Simulation summary

Calculations on α-GdB3O6 with DFT (r2SCAN) yield a calculated least direct gap slope with log volume of -7.71 eV, a log moment slope with log volume of 0.01 and a hydrostatic bulk modulus of 124 GPa.
Calculations on RbAg2ICl6 (space group P1) with r²SCAN+rVV10 yield a band centre from the valence band top (filled shells, Cl 3p) of -2.61 eV.
Calculations on InCr5Se8 (space group C2/m) with DFT (r2SCAN) yield a shear modulus of 29.3 GPa, a Young's modulus of 74.0 GPa, a Poisson ratio of 0.26, a density of 5.51 g/cm³, a hydrostatic bulk modulus of 50.5 GPa and a universal anisotropy index of 0.46.
With r²SCAN + spin-orbit coupling, we obtain for LiSrTa2O6(OH) (space group Ama2) a valence spin splitting of 0.00 meV and a conduction spin splitting of 0.00 meV.
Calculations on CaZn2Ga4 (space group C2/m) with DFT (r2SCAN) yield a field gradient Vzz (Ca) of -0.48 ×10²¹ V/m², a field gradient's asymmetry (Ca) of 0.52, a quadrupole coupling size (Ca) of 0.478 MHz, a highest NQR line (Ca) of 0.099 MHz, a field gradient Vzz (Zn) of -6.09 ×10²¹ V/m² and a field gradient's asymmetry (Zn) of 0.42.
Calculations on LiZr3Se6 (space group P-3m1) with r²SCAN+rVV10 yield a states at the Fermi level per eV per atom of its element (Zr 4d) of 0.72 and a states at the Fermi level per eV per atom of its element (Se 4p) of 0.091.
With hybrid DFT (HSE06), we obtain for C10H9N3 (space group P-1) a calculated band gap of 3.45 eV.
Calculations on BaScSn (space group P4/nmm) with DFT (r2SCAN) yield a mean Bader basin volume (Ba) of 33.6 Å³, a mean Bader basin volume (Sc) of 15.9 Å³ and a mean Bader basin volume (Sn) of 54.0 Å³.